Simulation summary

Q: What does ωB97M-V//PBE0-D3(BJ) give for the gas-phase reaction Ti(NMe2)3(OiPr) → Ti(NMe2)3 + OiPr (remark: not checked against measurements; unsure, as CCSD(T) disagrees)?
A: The ΔH_diss(298 K) of the bond is 431.5 kJ/mol, the ΔG_rxn at 298 K and 1 bar is 378 kJ/mol, the ΔG_rxn at 500 K and 1 bar is 339 kJ/mol and the ΔG_rxn at 700 K and 1 bar is 301 kJ/mol.

Task: estimate the ωB97M-V//ωB97X-D3(BJ) result for the dissociation of PHBr⁻ into PH⁻ and Br in the gas phase (remark: not checked against measurements).
Answer: dissociation energy at 0 K 3.30 eV

Task: estimate the transition-state theory with Eckart tunneling on PW6B95-D3(BJ)//ωB97X-D3(BJ) result for the gas-phase reaction Si(CH3)3(N(CH3)2) + SiH3NHSiH3 → Si(CH3)3(N(SiH3)2) + HN(CH3)2 (second reactant: a molecular model of an imide bridge; surface modeled: silicon nitride) (remark: not checked against measurements).
Answer: base-10 logarithm of the limiting high-pressure rate constant k_∞ in cm³ molecule⁻¹ s⁻¹ at 100 °C -31.3, base-10 logarithm of the limiting high-pressure rate constant k_∞ in cm³ molecule⁻¹ s⁻¹ at 200 °C -28.3, base-10 logarithm of the limiting high-pressure rate constant k_∞ in cm³ molecule⁻¹ s⁻¹ at 300 °C -26.3 and base-10 logarithm of the limiting high-pressure rate constant k_∞ in cm³ molecule⁻¹ s⁻¹ at 400 °C -24.8

Task: estimate the r2SCAN+rVV10//rev-vdW-DF2 result for the reaction Ru(PhEt)(chd)* → Ru(chd)* + PhEt* on Ru(10-15) (PhEt: ethylbenzene, chd: 1,3-cyclohexadiene) (remark: this method puts whole depositions too far uphill; a bond is so stretched that an adsorbate may be little more than its pieces).
Answer: ΔE_r (each adsorbed species calculated separately) -0.73 eV

Task: estimate the DFT-LDA result for polar orthorhombic (Pca21) HfO2 with Ti on 6.25% of the cation sites ((001) film at -1% biaxial strain, one quasi-random Hf30Ti2O64 cell, single domain, axis 1 the long one and 3 along the polarization as counted from fluorite) (remark: not checked against measurements).
Answer: effective d33 of a film clamped by its substrate, along the film normal -2.83 pm/V

Q: What does DLPNO-CCSD(T)/CBS//B3LYP-D4 plus ωB97M-V/SMD solvation with no outer waters give for complex formation in water ([SnF(H2O)3]⁺ + F⁻ ⇄ [SnF2(H2O)] + 2 H2O) (remark: the same calculation in ωB97M-V/SMD missed its lab check; the method's mean absolute error on like measurements is 9.5 log units)?
A: The log stability constant (log₁₀ K) at 25 °C is 21.8.

Q: What does HISS give for O_i near the a-HfO2/a-InGaZnO4 interface (0.5 Å into the amorphous HfO2 from interface 1, bonded to 1 Hf + 1 O + 1 Zn at charge 0, bonded to 1 Hf + 1 In + 1 Zn at charge -2, Fermi level at the VBM of amorphous InGaZnO4, against O2 molecules) (remark: one site in one model; its depth differs with its charge; not checked against measurements)?
A: The formation energy, charge state -1 is 3.46 eV.

Q: What does r²SCAN give for hexagonal ZnO (P63mc) in which F substitutes for 1.39% of the O (dopant concentration 5.9×10²⁰ cm⁻³) (periodic dopants in charge state q = 0, undoped lattice parameters from r2SCAN, w/o SOC) (remark: the same calculation in HSE06 missed its lab check)?
A: The cc component of the optical mass tensor for undoped host bands rigidly filled to the same electron density is 0.385 m0 and the optical effective mass for E ⊥ c (pure host, rigid bands, equal electron count) is 0.401 m0.